Simulation summary

Ca3Ce2TiP6 (C2/m) by r²SCAN shifted to the HSE06 gap -> long-wavelength index of refraction 3.88, electronic contribution to the dielectric constant 15.0, n(589 nm) 3.51, long-wavelength refractive-index anisotropy 0.518, double refraction for 589 nm light 0.482, threshold energy for direct absorption of 1 per micrometer 1.26 eV
C18H16F4N2 (P-1, #2) by r²SCAN+rVV10 shifted to the HSE06 gap -> long-wavelength index of refraction 1.74, electronic contribution to the dielectric constant 3.04, n(589 nm) 1.80, long-wavelength refractive-index anisotropy 0.459, double refraction for 589 nm light 0.533, Abbe's number 19
Ac2(CN2)NI (Cmmm, #65) by r²SCAN shifted to the HSE06 gap -> long-wavelength index of refraction 2.21, electronic contribution to the dielectric constant 4.88, n(589 nm) 2.29, long-wavelength refractive-index anisotropy 0.105, double refraction for 589 nm light 0.095, threshold energy for direct absorption of 1 per micrometer 3.28 eV
ScNbO4 (I41/a) by r²SCAN shifted to the HSE06 gap -> long-wavelength index of refraction 2.21, electronic contribution to the dielectric constant 4.90, n(589 nm) 2.27, long-wavelength refractive-index anisotropy 0.130, double refraction for 589 nm light 0.142, Abbe's number 32
Be2Cm2GeO7 (P-421m) by r²SCAN shifted to the HSE06 gap -> long-wavelength index of refraction 1.91, electronic contribution to the dielectric constant 3.65, n(589 nm) 1.94, long-wavelength refractive-index anisotropy 0.037, double refraction for 589 nm light 0.040, Abbe's number 51
Cs3Cd2MnBr9 (P-3m1, #164) by r²SCAN+U+rVV10 shifted to the HSE06 gap -> long-wavelength index of refraction 1.92, electronic contribution to the dielectric constant 3.70, n(589 nm) 1.99, long-wavelength refractive-index anisotropy 0.001, double refraction for 589 nm light 0.002, threshold energy for direct absorption of 1 per micrometer 2.91 eV
magnesium aluminate (P3m1, #156) by r²SCAN shifted to the HSE06 gap -> long-wavelength index of refraction 1.67, electronic contribution to the dielectric constant 2.79, n(589 nm) 1.68, long-wavelength refractive-index anisotropy 0.000, double refraction for 589 nm light 0.000, Abbe's number 77; vs experimental value: MgAl2O4 (Fd-3m): electronic permittivity 2.96 (square of refractive index); MgAl2O4 (spinel, Fd-3m): refractive index 1.719 (at 589 nm, natural mineral)
Ti2VO3(PO4) (P1, #1) by r²SCAN+U shifted to the HSE06 gap -> long-wavelength index of refraction 2.04, electronic contribution to the dielectric constant 4.16, n(589 nm) 2.53, long-wavelength refractive-index anisotropy 0.172, double refraction for 589 nm light 0.855, threshold energy for direct absorption of 1 per micrometer 2.06 eV